DFT results

BiAg3Se4 (space group P-43m, no. 215); N12; near-Fermi-level density of states (DOS, window half-width ≈ 0.4 eV): 0.641 states/eV per atom
K2SrCr2O8 (space group R-3m); MN12-SX; theoretical energy gap: 4.52 eV
(110) ordered Ba0.75Ca0.25 surface (space group P4/mmm, no. 123), d_slab = 10.1 Å; r²SCAN+SOC; near-Fermi-level density of states (DOS, window half-width ≈ 0.2 eV): 1.497 states/eV per atom
MoAs2 (space group C2/m), Ca substituting for Mo, 25% Ca; r2SCAN; unit-cell parameter a: 9.288 angstrom; b-axis length: 3.431 angstrom; cell parameter along the c axis: 7.942 angstrom; ⟨d⟩ from the doped site to its 11 NNs: 2.987 angstrom; per-atom volume change ΔV/V0: 8.919 %